α-cristobalite SiO₂(101) with a single-silanol density of 4.9 nm⁻², reaction O-SiHCl(OH)* + H2O → O-SiH(OH)2* + HCl (co-reactant's ligand exchange; following O-H* + SiHCl3 → O-SiHCl2* + HCl and then O-SiHCl2* + H2O → O-SiHCl(OH)* + HCl; the grafted Si is bonded to one O of the surface), 1.63 nm² cell by r²SCAN+rVV10 (remark: not checked against measurements) -> reactant adsorption energy (negative if bound) -0.77 eV, net energy change from isolated reactants to isolated products 0.02 eV, ΔE from infinitely separated reactants to infinitely separated products for the best of the sites tested -0.22 eV, reaction energy from isolated reactants to adsorbed products (before desorption) -0.44 eV, E_des of the gas-phase product 0.46 eV